| compound | space group | method | calculated direct band gap [eV] |
|---|---|---|---|
| GeLi2Zn | F-43m | r²SCANh | 1.45 |